- Ta solute atom at the Σ9 (114) symmetric tilt grain boundary about the [11̄0] axis in body-centred cubic Mo, substituting for Mo 2.9 Å from the boundary plane, one solute atom per 0.84 nm²: DFT-r2SCAN (remark: this method missed its lab check) segregation energy relative to a substitutional site in bulk Mo (negative = favorable segregation) 0.05 eV
- interfacial Cl in the Mo(110)/Ti-TiN(111) coincidence interface (Ti-terminated TiN), one solute atom per 0.98 nm², matched at 14:13 surface cells, rotated by 0.8°, TiN strained by 0.2% and -2.7%: RPBE (remark: not checked against measurements; an idealized interface, with no sites tried inside the TiN) segregation energy at the most stable site, relative to a substitutional site in bulk Mo (negative = favorable segregation) -1.39 eV
- Si at the coincidence interface of Mo(110) with Ru(0001), substituting on the most compressed Mo site, one solute atom per 1.05 nm², matched at 15:16 surface cells, rotated by 24.7°, Ru strained by 3% and 0.9%: DFT-r2SCAN (remark: not checked against measurements; an idealized interface, with no sites tried inside the Ru) segregation energy relative to a substitutional site in bulk Mo (negative = favorable segregation) -0.32 eV
- Ru at the Mo(110)/α-quartz SiO₂(0001) coincidence interface with O-terminated SiO₂, substituting on the most open Mo site, one solute atom per 1.19 nm², matched at 17:6 surface cells, rotated by 4.7°, SiO2 strained by -0.9% and -4.3%: DFT-r2SCAN (remark: not checked against measurements; an idealized interface, with no sites tried inside the SiO2; the partner has distorted) segregation energy relative to a substitutional site in bulk Mo (negative = favorable segregation) -0.16 eV